Computed values

Q: What does ωB97M-V//ωB97X-D3(BJ) give for gas-phase HfCl4(OH2) fragmenting into HfCl3(OH2) and atomic chlorine (remark: not checked against measurements)?
A: The D_0 is 5.14 eV.

Task: estimate the B2GP-PLYP-D3(BJ)//ωB97X-D3(BJ) result for the removal of SH from gaseous HfH3(SH) to leave HfH3 (remark: not checked against measurements).
Answer: D_0 4.37 eV